r2SCAN run on BeCd₂SSe₂ (space group Imm2) (remark: without LO-TO splitting) finished: maximum zone-center phonon frequency (no LO-TO splitting) = 488 1/cm
r2SCAN run on Am₂O₂BrCl (space group P4mm), (100) biaxial strain, ε = +2% finished: largest local spin magnetic moment μ_spin = 6.022 Bohr magnetons